Computed values

When beta-tin (I4₁/amd) is calculated with WC+SOC, the DOS near EF (about ±0.2 eV) is 0.488 states/eV per atom and the ⟨vF⟩ is 12.24 10⁵ m/s.
When ordered Zr₀.₅Ti₀.₅Si (Pmn2₁) is calculated with DFT-PBEsol, the DOS near EF (about ±0.2 eV) is 0.294 states/eV per atom, the G_Hill is 101.0 GPa, the Young's modulus (Voigt–Reuss–Hill average) is 248.3 GPa, the νH is 0.230, the longitudinal sound velocity vl (polycrystalline) is 7.515 km/s and the transverse sound velocity vt of the polycrystalline aggregate is 4.452 km/s.
We ran DFT-HSE06 on WMoIrCo (Pmmm) and found that its DOS near EF (about ±0.2 eV) is 0.374 states/eV per atom and its ⟨vF⟩ is 8.086 10⁵ m/s.
We ran DFT (LDA) on VAg₃Cu₂ (P4/mmm) (remark: not the ground state; doubtful) and found that its DOS near EF (about ±0.2 eV) is 0.612 states/eV per atom.
We ran DFT-PBEsol on MoSi2-type Ti₂Pd (biaxially strained by +0.75% in the (110) plane) and found that its DOS near EF (about ±0.2 eV) is 0.630 states/eV per atom, its ⟨vF⟩ is 4.101 10⁵ m/s, its E_strain is 1.353 meV/atom and its average in-plane stress (tensile positive) is 1.781 GPa.
When TiIr₂Ga (Fm-3m) (at the lattice parameters of MnIr₂Ga) is calculated with DFT-PBEsol, the DOS near EF (about ±0.2 eV) is 1.290 states/eV per atom and the ⟨vF⟩ is 1.914 10⁵ m/s.
When V₂Fe₃Al (P4/mmm) is calculated with DFT-r2SCAN, the DOS near EF (about ±0.2 eV) is 0.584 states/eV per atom, the spin polarization near EF is 66.31 % and the largest single-site spin moment (m_max) is 1.849 μB.
When Rh₂In₂Sn (P-3m1) is calculated with GAM, the DOS near EF (about ±0.2 eV) is 0.485 states/eV per atom.